Computed values

bare TiN(100) versus amorphous HfO2 with 6.7 OH per nm², initial uptake of tetrakis(dimethylamido)hafnium after the inhibitor acetylacetone (enol) (100 Pa; a full layer wherever it stays), precursor at 10 Pa by transition-state theory on r²SCAN+rVV10 (no better than guessing on published processes) (remark: this method missed its lab check on sticking probabilities; first steps on ideal surfaces, not a film's selectivity; one patch of a glass that a learned potential made; the limits are for a further step that takes 1 s or no time; this approach missed its lab check on selectivity; uptake on HfO2 may be too low; uptake on TiN(100) may be too low) => lower bound on log10 of the TiN(100):HfO2 uptake-rate ratio at 150 °C -32.1, lower bound on log10 of the TiN(100):HfO2 uptake-rate ratio at 250 °C -26.2, lower bound on log10 of the TiN(100):HfO2 uptake-rate ratio at 350 °C -22.1, upper bound of the log10 uptake-rate ratio of TiN(100) to HfO2 at 150 °C -25.3, upper bound of the log10 uptake-rate ratio of TiN(100) to HfO2 at 250 °C -17.9, upper bound of the log10 uptake-rate ratio of TiN(100) to HfO2 at 350 °C -13.3